Computed values

gaseous FeC4H9N2O2S in the saturated vapor over solid Fe2(StBu)2(NO)4, molecular crystal, space group C2/m, 1 formula unit per primitive cell; rev-vdW-DF2 (remark: this method missed its lab check on differences between like compounds; melting and decomposition are ignored; this method overstates metal-organics' vapor pressures, on average over tenfold; this functional's sublimation energies depend on the pseudopotentials); vapour-phase mole fraction at the temperature where the vapour pressure reaches 1 Torr: 2.9e-16
gaseous TiC20H40O5 in the saturated vapor over solid Ti2(thd)2(OiPr)6, molecular crystal, space group P-1, 1 formula unit per primitive cell, hypothetical packing copied from the Hf analogue, an ordered model of a disordered crystal; rev-vdW-DF2 (remark: this method missed its lab check on differences between like compounds; melting and decomposition are ignored; this method overstates metal-organics' vapor pressures, on average over tenfold; a very soft mode may overstate the entropy and pressure; this functional's sublimation energies depend on the pseudopotentials); vapour-phase mole fraction at the temperature where the vapour pressure reaches 1 Torr: 1